| Compound | Space group | Case | Functional | Remark | Result |
|---|---|---|---|---|---|
| In17PaMo2TcO36 | #1 | - | r²SCAN | the magnetic order is undecided | largest site-resolved magnetic moment 1.74 μ_B; magnetisation μ0M 0.05 T; energetic preference for ferromagnetism over the lowest-lying alternative ordering 0.0 meV per magnetic atom |
| Cs3Ga13As10 | #148 | - | HSE | - | computed Eg (direct) 1.07 eV |
| K2AgBi | #63 | - | HSE | - | computed Eg (direct) 1.65 eV |
| SrBe3O4 | #190 | - | HSEsol | - | net magnetic moment μ 0.00 μB per atom |
| ordered In0.125Al0.875Sb | #31 | - | r²SCAN+rVV10 | - | mass density 4.45 g/cm3; energy relative to the most stable decomposition products 4 meV/atom; cohesion energy 3.43 eV atom⁻¹ |
| BiAsO4 | #11 | - | r²SCAN+D4 | - | computed Eg (direct) 4.25 eV |
| Ca4SnSe4S | #12 | - | r²SCAN | - | net magnetic moment μ 0.00 μB per atom |
| LiGaSe2 | I-42d | - | r²SCAN+rVV10 | - | net magnetic moment μ 0.00 μB per atom |
| Ra2PO2N2H | #19 | - | r²SCAN+D4 | - | G 35 GPa; Young's modulus of elasticity 90 GPa |
| CaZn15S16 | #156 | - | r²SCANh | - | heat of formation -1.07 eV atom⁻¹ |
| AgInSn2Se2S4 | #141 | - | r²SCAN | - | computed band-gap energy 0.77 eV |
| Ba24AgN8F23 | Cm | (20-1) surface | r²SCAN | may be polar | surface energy γ 0.27 J m-2 |
| FeCoP | #189 | - | r²SCAN | - | mean atomic volume 10.8 A^3/atom |
| NiTh2N3(0 0 1) | #71 | - | r²SCAN | on (001), next to N and Th | r²SCAN barrier height Eb for dissociative chemisorption of gaseous H2 0.15 eV; r²SCAN transition state energy for dissociative chemisorption of H2 0.15 eV; EFS(H2 dissociation, adjacent fragments, r²SCAN) -0.35 eV |
| LiBC | #194 | - | TASK | - | computed band-gap energy 1.24 eV |
| HfMo2O6(0 1 0) | #14 | - | r²SCAN | - | work function φ 4.68 eV |
| Tm2ZrNi2 | C2/m | interstitial H | r²SCAN | 4f moments left out | binding energy of a single interstitial H atom 0.99 eV; excess volume of the cell with one added H atom over the pristine cell 1.5 Å^3; change in total magnetization of the cell upon insertion of one H atom -1.4 μ_B |
| Ge2AsTe3 | Immm | - | r²SCAN+rVV10 | - | B0 60 GPa |
| RbBa7Zr8O24 | #221 | - | r²SCAN | - | mass density 6.02 g/cm3; energy relative to the most stable decomposition products 16 meV/atom; cohesion energy 6.68 eV atom⁻¹; D(EF) 0.37 per eV per atom |
| Sr8Ti7O20(O2)2 | P-1 | - | r²SCAN+U | - | mean atomic volume 12.2 A^3/atom |
| Rh | Amm2 | - | r²SCAN | - | heat of formation 0.21 eV atom⁻¹ |
| BaLa3Cu4O12 | Im-3 | - | r²SCAN | - | computed band-gap energy 0.00 eV |
| TiV2C3 | #12 | - | r²SCAN | - | heat of formation -0.69 eV atom⁻¹ |
| TaS | P-6m2 | face: (0 0 1) | r²SCAN, with faces that a learned potential relaxed and DFT didn't | - | E_f (5 nm NP, from slabs relaxed by MLIP, not DFT) -0.670 eV atom⁻¹ |